Computed values

- GeSiTe₃ (space group P1̄, triclinic): r2SCAN+rVV10 compression modulus 14 GPa
- Hf₂₄ZnGe₁₅ (space group Imm2, orthorhombic): r2SCAN net spin moment 0.00 μB/atom
- Sc₂RuIn (space group P4/mmm, tetragonal): PBEsol net spin moment 0.00 μB/atom
- GaAl₃O₆ (space group P1̄, triclinic): an optimally tuned hybrid (PBE-based) tuned fraction of short-range exact exchange 32.3 %, quadratic spread of the Wannier function used to tune the functional 0.90 Å²
- Ag₂SnTe₂Se (space group Cmc2₁, orthorhombic): the study of doping limits (r2SCAN, against HSE06's band edges) lowest Fermi level attainable by p-type doping, referenced to the VBM -0.10 eV
- Al₂CTe (space group I4̄2d, tetragonal): r2SCAN elastic shear modulus 60 GPa, elastic modulus (E) 148 GPa
- rocksalt ErBi: r2SCAN+rVV10 compression modulus 63 GPa
- Cu₁₃Ga₂ (space group P1̄, triclinic): r2SCAN V/N 11.8 Å^3/atom